{"compound": "HfO2 (amorphous, 6.7 surface F per nm²)", "system": "surface Hf atom (bonded to 7 O, and to F of the adsorbate; 3.8 Å below the adsorbate-free surface's top heavy atom) beside intact adsorbed F2, coverage 0.84 × 10¹⁴ cm⁻²", "method": "r2SCAN+rVV10", "remark": "one small patch, and a learned potential made the glass; the surface is metastable, as it has a lower form; partly dissociated, with a bond stretched by over 18%; at best metastable, as a reacted form is lower", "length of the shortest hafnium–oxygen bond [Å]": 2.07, "maximum bond distance r_max(Hf–O) [Å]": 2.42, "distance from surface Hf to the bonded F atom of the adsorbate [Å]": 2.25}